Computed values

RPBE on r2SCAN geometries gives Mn migration by the interstitial mechanism in Ti3SiC2 [P63/mmc] a m_Mn, lowest-energy state of 1.08 μB.
r2SCAN molecular dynamics predicts that the recoil ejection of Hf from the surface of clean (-111) surface of monoclinic HfO2 (Hf atom held by 6 Hf-O bonds to the surface, 0.91 Å below the outermost atom, recoil direction 25° from the outward normal with random open azimuth, 1.31 nm² cell, 0 K) (remark: not checked against measurements; may be off, as the trajectory didn't conserve energy well) has an estimated residual outward kinetic energy of HfO2 after escape, for a recoil energy of 28.91 eV of 0.25 eV.
HISS gives the hydrogen-vacancy pair (H_{i}–Vac_{Si}) in low quartz (silica) (spin-polarized, total moment 1 μB at charge state -2 and 0 μB at charge state -3, not the lowest-energy structure but a metastable one at charge state -2) (remark: one charge is never the lowest (negative U); an unsure charge correction; such values missed their lab check) a reorganisation energy λ for q = -2, starting at the q = -3 equilibrium geometry of 1.43 eV, a Huang–Rhys factor S for relaxation in charge state -2 from the geometry of charge state -3 of 31, a ħΩ (charge -2, -2/-3 configuration coordinate) of 38 meV, a reorganisation energy λ for q = -3, starting at the q = -2 equilibrium geometry of 1.47 eV, a Huang–Rhys factor S for relaxation in charge state -3 from the geometry of charge state -2 of 30 and a ħΩ (charge -3, -2/-3 configuration coordinate) of 41 meV.
DD-r2SCAN predicts that a fluorine-for-oxygen substitution (F_{O}) in orthorhombic disilicon dinitride oxide (Si2N2O) [Cmc21, #36] (spin-polarized, total moment 1 μB at charge state 0 and 0 μB at charge state -1, not the lowest-energy structure but a metastable one at charge state -1) (remark: one charge is never the lowest (negative U); such values missed their lab check) has a vertical emission energy for radiative electron capture at charge state 0 of 0.94 eV, a vertical optical ionization energy, electron to the conduction band, initial charge state -1 of 3.92 eV, a vertical transition energy for radiative hole capture, initial charge state -1 of 4.12 eV and a vertical excitation energy from the VBM to the defect level, initial charge state 0 of 7.10 eV.
r2SCAN+rVV10//rev-vdW-DF2 predicts that the reaction Ni(dmap)* + H* → Ni* + Hdmap* on Al-terminated Ni2Al3(10-11) (Hdmap: 1-dimethylamino-2-propanol, dmap: 1-dimethylamino-2-propoxide) (remark: the same calculation in rev-vdW-DF2 missed its lab check; the saddle is only one stage's, and another may be higher; DFT didn't follow the whole path) has a ΔE‡ from the separately adsorbed reactants of 2.25 eV.
r²SCAN gives the hydrogen-carbon pair (H_{i}–C_{O}) in β-gallium(III) oxide (O sublattice position coordinated by 3 Ga atoms, mean separation 1.91 Å, total spin magnetization 1 μB (charge state +2), 0 μB (charge state +1), metastable state of the +1 defect) (remark: it has rearranged away from the named sites; one charge is never the lowest (negative U); such energies were too low in their lab check) a vertical emission energy for radiative electron capture at charge state +2 of 0.10 eV.
r²SCAN predicts that one impact of a neutral 25 eV H atom on (100) face of MgO with no adsorbed species (incident along the normal, on a line that passes 1.09 Å from O at the top and 1.11 Å from Mg at the top, slab at 0 K, at the moment of the greatest force on the projectile) (remark: not checked against measurements; one trajectory, not a mean) has a potential energy relative to the slab at rest and the projectile at infinity of 16.90 eV.
r2SCAN ΔSCF on r2SCAN+rVV10 geometries gives a surface Ta atom (bonded to 14 Ta, and to N of the adsorbate; 2.2 Å below the adsorbate-free surface's top heavy atom) beside reacted NO (split into N (on Ta) and O (on Ta)) on bare Ta(110) (coverage 0.81 per nm²) (remark: other products may be lower) a Ta 4f7/2 binding energy (referenced to the Fermi level, calibrated to one measured line) of 22.02 eV, a tantalum 4f7/2 core-electron binding energy shift (ΔCEBE) from the same level in the substrate of 0.46 eV, a Ta 4f7/2 BE shift from the substrate line (initial-state part only) of 0.46 eV and a relaxation contribution to the Ta 4f7/2 chemical shift with respect to the substrate peak of 0.00 eV.
PBE0-D3(BJ)//ωB97X-D3(BJ) predicts that gaseous SbH(NEtMe)2 (name: bis(ethylmethylamido)hydridoantimony) (remark: not checked against measurements; the ion is at best metastable) has an EA_adiab of 0.09 eV and a VDE of the anion of 1.26 eV.
ωB97M-V/SMD//B3LYP-D4 gives the second intermediate in the aqueous cleavage of the Si-N bond of Si(NHSiH3)(NH2)2-NHSiH3 (a cluster model of silicon nitride) by H3PO4 with H3O⁺ (3 further explicit waters, etchant at 1 mol/L, its parts already together, associative path; at this point: adduct) a Wiberg bond index of the Si–N bond to the leaving group of 0.57, an IAO partial charge of the central Si of 1.75 e, an IAO charge on the leaving N of -0.97 e and a Wiberg bond order of the new Si–O bond of 0.69.
LDA gives Ba,Mo-codoped polar orthorhombic HfO2 (Pca2₁) with 3.12% Ba and 3.12% Mo on the cation sites (stress-free, one Hf30BaMoO64 SQS, homogeneous ferroelectric reversal, oxygen shifting across the cation planes via the Pbcm phase) (remark: not checked against measurements) a ferroelectric switching energy barrier of 143.1 meV per formula unit, an energy difference between the reversed and initial states at fixed dopant positions of 0.6 meV per formula unit and a P_s = ΔP/2 along the c axis of 67.0 μC/cm².
rev-vdW-DF2 gives the reaction HCOOH* → CHOH* + O* on Ir(211) precovered with 12.8 F per nm² (1.09 nm² cell) (remark: this method missed its lab check on clean surfaces' barriers; the layer rearranges into a higher form than its reference, and a lower one may exist; the barrier may be too low, as DFT didn't follow the whole path) an activation energy (E_a) relative to the adsorbed reactant state of 2.41 eV, a reverse activation energy relative to the separately adsorbed products of 1.84 eV, a TS energy vs. gas-phase reactant of 1.26 eV and a transition-state energy relative to that on the clean surface, both referenced to the gas phase of 1.73 eV.
PBEsol ΔSCF on r2SCAN+rVV10 geometries gives an O atom (in a molecule with no bond to the surface; bonded to H and C; donating an H bond to O) of intact adsorbed CF3COOH on Si(100)-(2×1):H,OH with one of each on every dimer and all OH along the same edge of the row (θ = 0.85 nm⁻²) (remark: not checked against measurements; the surface is metastable, as it has a lower form; at best metastable, as a reacted form is lower; less sure, as electrons probably drifted into a level that the hole pulls down) an O 1s core-electron binding energy shift (ΔCEBE) relative to the O with bonded neighbours H and C in CF3COOH vapour of -2.78 eV.
transition-state theory on rev-vdW-DF2//r2SCAN+rVV10 predicts that the reaction Ta(NMe2)5 → Ta(NMe2)4* + NMe2* (dissociative adsorption) on adsorbate-free Cu(111) (slab model with a 0.88 nm² lateral cell) (remark: r2SCAN+rVV10 missed its lab check on barriers; crowded by its periodic images) has a log10[k(100 °C)/s⁻¹], starting from the adsorbed state of -5.5, a log10[k(200 °C)/s⁻¹], starting from the adsorbed state of -1.6, a log10[k(300 °C)/s⁻¹], starting from the adsorbed state of 1.0 and a log10[k(400 °C)/s⁻¹], starting from the adsorbed state of 2.8.
r²SCAN predicts that interstitial O near the Si(111)/SiO2 interface (interface 2, 0.5 Å deep in Si, 2 bonded Si neighbours when charged 0, 2 when charged -2) (remark: one site in one model; shallow levels aren't counted) has a thermodynamically stable charge state across the entire band gap of Si of 0.00 e.
r²SCAN gives an extra V atom in amorphous Ti38B25N37 (relaxed from the largest voids, mean over sites) (remark: a learned potential made the glass) a q_Bader(V) at the lowest-barrier saddle point of 1.14 e, a V_Bader(V) at the lowest-barrier saddle point of 10.6 Å³, a magnetic moment on V at the transition state for the lowest-energy-barrier hop of 1.00 μB and a nearest-neighbour distance of V at the saddle point of the lowest-barrier hop of 1.93 Å.